Computed values

At the HSE06 ΔSCF on r2SCAN geometries level, an O atom (neighbours Ga at 1.81 Å (which has 4 O), Ga at 1.83 Å (4 O), In at 2.19 Å (6 O); 1.63 Å from the defect) at an O vacancy (charge +2; the missing O was bonded to 1 In and 3 Ga; nearest metals In at 2.0 Å, Ga at 2.3 Å, Ga at 2.5 Å, Ga at 2.6 Å and Ga at 2.9 Å) in indium gallium oxide (amorphous, 1 In per 1 Ga) (remark: not checked against measurements; a learned potential made the glass; without the cell's charged background, about 0.2 eV higher per unit of positive charge) shows a core-level O 1s binding-energy shift (relative to its element's mean in the defect-free film) of 0.46 eV.

According to DFT (r2SCAN), an O atom (bonded to 2 In and 1 Ga; 2.65 Å from the defect) at interstitial H (charge -1; as a hydroxyl; nearest metals Ga at 2.4 Å, In at 2.7 Å, In at 2.7 Å, In at 2.8 Å and In at 2.8 Å) in amorphous In-Ga-Zn oxide (In:Ga:Zn = 2:1:1) (remark: such values missed their lab check; a learned potential made the glass; metals trap two of the electrons, and in HSE06 such forms are almost never as stable as charge +1) has a quadrupole coupling C_Q of ¹⁷O of 5.12 MHz and a field-gradient asymmetry η of 0.73.

According to ωB97M-V//ωB97X-D3(BJ), gaseous PtF3 (name: platinum trifluoride) (remark: not checked against measurements; a ground state's spin is unsure) has an adiabatic ionization energy of 11.76 eV.

According to ωB97M-V//r2SCAN+rVV10, dicobalt hexacarbonyl tert-butylacetylene adsorbed on hydroxylated bixbyite Y2O3(111), with 3.1 bridging OH per nm² (coverage 0.52 × 10¹⁴ cm⁻², molecular state) (remark: not checked against measurements) has an adsorption energy (negative if bound) of -1.63 eV.

According to PBEsol on HSE06 geometries, the Ti-H pair (Ti(Si)–H(i)) in β-Si3N4 (net charge 0, electron spin 1/2, roughly Cs local symmetry) has a net spin on all the H atoms of 0.02 electrons, a net spin on all the N atoms of 0.11 electrons, a net spin on all the Si atoms of 0.09 electrons and a net spin on all the Ti atoms of 0.78 electrons.

According to DFT (r2SCAN), As substituting for P at the (111) coherent twin boundary in InP (F-43m) (twinned by rotation, not reflection, net charge 0) has a Bader charge of As (on the site nearest the fault plane) of -0.87 e, a distance from As to its nearest atom (on the site nearest the fault plane) of 2.619 Å, a Bader charge of As (far from the fault) of -0.87 e, a distance from As to its nearest atom (far from the fault) of 2.619 Å and a relaxation volume (far from the fault) of 5.1 Å³.

At the r2SCAN with HSE06 band edges + a hydrogenic model with r2SCAN's band mass level, interstitial K in bixbyite In2O3 (Ia-3) (in the growth that favours it most, with chemical potentials relative to the elements of -1.11 eV for K) (remark: a lower state may be missing; not checked against measurements) shows a formation energy with Fermi level at valence band top (charge 0) of 3.72 eV.

According to r2SCAN+rVV10, a short-circuited MoN(0001)/Hf0.5Zr0.5O2(001)/MoN(0001) capacitor with a polar Pca2_1 film and N-terminated electrodes (8 cation planes thick, ordered alloy, NiAs-type MoN strained to fit the film, abrupt single-domain model, polarization counted from cubic fluorite, at the interface that the polarization points toward) (remark: not checked against measurements; the electrode is strained by up to 8.1%; an electrode reconstructed) has an areal density of contacts from the film's Hf to the electrode's N of 11.4 per nm², a shortest length of contacts from the film's Hf to the electrode's N of 2.20 Å, a mean length of contacts from the film's Hf to the electrode's N of 2.46 Å, an areal density of contacts from the film's Hf to the electrode's Mo of 7.6 per nm², a shortest length of contacts from the film's Hf to the electrode's Mo of 3.16 Å and a mean length of contacts from the film's Hf to the electrode's Mo of 3.53 Å.

According to DFT (LDA), polar orthorhombic (Pca21) Hf0.5Zr0.5O2 with Be on 3.12% of the cation sites and compensating vacancies on 1.56% of the O sites (stress-free, one quasi-random Zr16Hf15BeO63 cell) (remark: not checked against measurements) has a mean optical permittivity of 5.23.

At the HSE06+D3(BJ) level, an O vacancy near the interface of amorphous HfO2 on monolayer WSe2 (at a depth of 4.2 Å in amorphous HfO2 from interface 2, 3-fold coordinated by Hf) (remark: one site in one model; a nearby site is lower; a lower state of another sort isn't counted; not converged with the cell's size; a lower structure may be missing; this method missed its lab check) shows an effective correlation energy U (charge +1) of -0.68 eV.

According to r2SCAN+rVV10, bis(ethylcyclopentadienyl)ruthenium adsorbed on a full inhibitor layer of bis(dimethylamino)dimethylsilane (bound by SiMe2(NMe2)2 → SiC6H17N2* + ½ H2; 1.9 per nm²) on bare Ru(0001) (1.57 nm² cell) has a shortest distance from the molecule's H to an inhibitor's N of 2.49 Å, a height of the precursor's Ru above the undisturbed layer's top heavy atom of 1.5 Å and a net Bader charge of the adsorbed molecule of 0.01 e.

According to CCSD(T)//ωB97X-D3(BJ), the reaction SiFBrI2(g) + e⁻ → SiFI2⁻(g) + Br(g) (remark: not checked against measurements) has a thermochemical threshold energy at 0 K of 0.67 eV.

According to r2SCAN-D4//ωB97X-D3(BJ), the gas-phase DEA pathway of SiF3(OAc) with SiF3⁻ as the ionic fragment and OAc as the neutral fragment (remark: not checked against measurements) has a thermochemical threshold energy at 0 K of 2.75 eV.

At the optB88-vdW//r2SCAN+rVV10 level, tricarbonyl(trimethylenemethane)ruthenium adsorbed on a full inhibitor layer of hexafluoroacetylacetone (enol) (bound by Hhfac → C5HO2F6* + ½ H2; 2.8 per nm²), less one molecule per cell, on clean (100) surface of TiN (1.78 nm² of surface per supercell) (remark: not checked against measurements; its electronic state is in doubt) shows a molecular adsorption energy (negative if bound) of -0.80 eV.

At the RPBE on r2SCAN geometries level, an interstitial Al atom in TaC (Fm-3m) (remark: not checked against measurements) shows a solution energy (against bulk Al) of 8.00 eV.

At the ωB97X-D3(BJ) level, gaseous TiF2(NH3) (name: amminedifluorotitanium) shows a Hirshfeld charge on the Ti atom of 0.38 e, a Hirshfeld charge on each F atom of -0.34 e, a Hirshfeld charge on the ammine ligand of 0.30 e, a Hirshfeld spin population on the Ti atom of 1.92, a Hirshfeld spin population on each F atom of 0.01 and a Hirshfeld spin population on the ammine ligand of 0.07.

At the PBE0-D3(BJ)//ωB97X-D3(BJ) level, the gas-phase dissociative ionization e⁻ + HfF3(OH) → HfF3 + OH⁺ + 2 e⁻ (remark: not checked against measurements) shows a thermochemical threshold energy at 0 K of 18.57 eV.

At the DFT (r2SCAN) level, wurtzite-structure Al0.75Sc0.25N containing 4.17 at.% calcium and 4.17 at.% hafnium relative to total cations (cell and ions relaxed to zero stress, one Al32Sc12Hf2Ca2N48 SQS cell, single ferroelectric domain) (remark: the same calculation in r2SCAN+rVV10 missed its lab check) shows a piezoelectric constant d33 of 16.7 pm/V, a piezoelectric constant d31 of -6.3 pm/V, a piezoelectric constant d15 of -2.9 pm/V and a piezoelectric constant d33,f of a clamped film (along c) of 9.71 pm/V.

According to hybrid DFT (HSE06), a substitutional F dopant in diamond (C) (remark: this charge state isn't settled) has a distance from the F atom to its nearest neighbour, C (charge +2) of 1.48 Å, a displacement of the F atom from the lattice site (charge +2) of 0.26 Å, a distance from the F atom to its nearest neighbour, C (charge -2) of 1.29 Å and a displacement of the F atom from the lattice site (charge -2) of 0.52 Å.

At the DFT (PBEsol) level, Cu randomly substituted for Al in IrAl (Pm-3m) (concentration 12% on the aluminum sublattice, 6.1 per 100 sites overall) shows a shortest distance from Cu to the nearest Cu of 2.93 Å, a shortest distance from Cu to the nearest Al of 2.91 Å, a shortest distance from Cu to the nearest Ir of 2.55 Å, a shortest distance from Al to the nearest Al of 2.92 Å, a shortest distance from Al to the nearest Ir of 2.52 Å and a shortest distance from Ir to the nearest Ir of 2.95 Å.

According to DFT (PBEsol), Li2AuIn (F-43m) (remark: not checked against measurements) has a ballistic conductance per area (across the (001) plane) of 0.784 ×10¹⁵ S/m², a ballistic conductance per area (across the (110) plane) of 0.763 ×10¹⁵ S/m², a ballistic conductance per area (across the (111) plane) of 0.779 ×10¹⁵ S/m² and a ballistic conductance per area (mean over all planes) of 0.774 ×10¹⁵ S/m².

At the RPBE//rev-vdW-DF2 level, surface decomposition of Al(CH3)3Cl* to Al(CH3)3* + Cl* on the Al termination of θ-CuAl2(001) (remark: this method puts whole depositions too far uphill) shows a reaction energy (each species adsorbed separately) of -0.06 eV.

According to ωB97M-V/SMD//B3LYP-D4 with no outer waters and a literature proton hydration energy, the aqueous equilibrium [ScCl(H2O)7]²⁺ ⇌ [ScCl(OH)(H2O)4]⁺ + 2 H2O + H⁺ (remark: this method missed its lab check; the method's mean absolute error on like measurements is 4.1 log units) has a pKa at 25 °C of -4.3 and a standard Gibbs energy of reaction at 25 °C of -24.7 kJ/mol.

According to ωB97M-V/SMD//B3LYP-D4, oxidation by aqueous peracetic acid (PAA) of the Ge–Ge bond in germanium modeled as a GeH2F–GeH3 cluster (3 extra explicit H2O, [etchant] = 1 M, multistep oxidation pathway) (remark: this method missed its lab check; the change with temperature is unreliable; probably too high, as this functional overestimates saddles with a long O-O bond; ωB97M-V's barriers for Ge and SiGe are far above those from measured etch rates) has a Gibbs energy barrier at 80 °C (largest rise from the reactants or any minimum reached first) of 137.9 kJ/mol and a log10 of the Eyring rate per bond in s⁻¹ (80 °C, 1 mol/L of etchant) of -7.5.

At the r2SCAN+rVV10//rev-vdW-DF2 level, bond cleavage in TiCl4* giving TiCl3* + Cl* on Si-terminated C54-TiSi2(111) after preadsorption of 17.6 Ti atoms nm⁻² (slab area 1.36 × 10⁻¹⁴ cm² per cell) (remark: the same calculation in rev-vdW-DF2 missed its lab check on clean surfaces' barriers; it may split as it lands; the program warned about an electronic state) shows an activation barrier from the adsorbed reactant of 0.27 eV.

At the r2SCAN+rVV10//rev-vdW-DF2 level, Mo(CO)4* on Mo(111) (remark: the same calculation in rev-vdW-DF2 missed its lab check) shows a formation energy (against Mo(s), CH4(g), H2O(g) and H2(g)) of 4.16 eV.

At the HSE06 on r2SCAN geometries level, an O atom (bonded to 4 Zn at 1.89 to 2.40 Å) in amorphous In-Ga-Zn-O (In:Ga:Zn = 1:1:2) (defect-free quenched configuration #2) (remark: such values missed their lab check; a learned potential made the glass) shows a quadrupole coupling C_Q of ¹⁷O of 1.07 MHz.

According to ωB97X-D3(BJ), the WCl5·HN(CH3)2 adduct preceding gas-phase protolysis to W(N(CH3)2)Cl4 and HCl (multiplicity: doublet) has an entropy at 298 K and 1 bar relative to the separated reactants of -173.3 J/(mol K), a total Hirshfeld charge on the first reactant's atoms of -0.24 e and a net spin population on the first reactant's atoms of 0.98.

According to r2SCAN+rVV10, reconstructed hydroxylated hexagonal La2O3(0001) with OH groups after adsorption of 1.7 HF/nm² (periodic surface cell, 1.20 nm² in area) (remark: a rebuilt layer, which a real surface needn't reach; from a provisional projection) has a mean ICOHP of the intact back bonds to La before the modification (lifted surface O bonded to 1 H of the added atoms) of -4.29 eV and a mean ICOHP of the intact back bonds to La after the modification (lifted surface O bonded to 1 H of the added atoms) of -2.49 eV.

According to HISS, H interstitial in an amorphous In-Ga mixed oxide (In:Ga = 3:1 by moles of metal) (180-atom cell, configuration 1, Fermi energy at the conduction band edge, ½H2 reference) (remark: a learned potential made the glass; the activation energy is too high, to judge by measurements; the highest saddle's energy is only estimated) has a lowest formation energy plus long-range migration barrier (charge +1) of 0.28 eV.

According to scalar-relativistic Hartree-Fock, the isolated neutral In–Ta diatomic system (lowest electronic state found, relative to the separated-atom limit) (remark: not checked against measurements) has an interaction energy (0.4 Å apart) of 7969.1 eV, an interaction energy (0.45 Å apart) of 5488.8 eV, an interaction energy (0.5 Å apart) of 3887.9 eV, an interaction energy (0.6 Å apart) of 2107.3 eV, an interaction energy (0.7 Å apart) of 1209.2 eV and an interaction energy (0.8 Å apart) of 711.0 eV.

According to r2SCAN+rVV10, Hf0.5Zr0.5O2 + 6.25 at.% Ce (cation basis), orthorhombic Pbca, antipolar (film constrained in plane to the (111) net of the polar phase, biaxially strained by 0%, own lowest-energy orientation, alloy modeled by one Hf15Zr15Ce2O64 SQS) has an effective coordination number of Ce of 6.8, a mean bond length of Ce of 2.264 Å, an effective coordination number of Hf of 6.9, a mean bond length of Hf of 2.140 Å, an effective coordination number of Zr of 6.8 and a mean bond length of Zr of 2.152 Å.